Calculated properties

Q: What does ωB97M-V/C-PCM//B3LYP-D4 give for the aqueous reaction SiF<sub>3</sub>-NHSiH<sub>3</sub> + H<sub>3</sub>PO<sub>4</sub> + H<sub>3</sub>O⁺ (Si–N cleavage, silicon nitride cluster model) (1 M pre-complexed etchant, +3 explicit H2O, associative route) (remark: this method missed its lab check; in ωB97M-V/SMD it lies below a neighboring minimum, so is no barrier from that side)?
A: The activation free energy from the separated reactants to the first transition state (Si–O bond formation) at 25 °C is 34.6 kJ mol⁻¹.

Q: What does r2SCAN+rVV10 give for hydroxylated α-Al2O3(0001), with 15.3 bridging OH per nm², after replacing 0.7 OH per nm² by Br (1.37 nm² cell)?
A: The initial mean Bader charge of surface Al later bonded to 1 added Br is 2.60 e, the average Bader charge on surface Al atoms with 1 added Br, after surface modification is 2.57 e, the mean interatomic distance, prior to modification, along the Al–O back bonds that stay intact, for surface Al binding 1 added Br is 1.889 Å and the mean Al–O back-bond length after modification, intact back bonds of surface Al bonded to 1 added Br is 1.859 Å.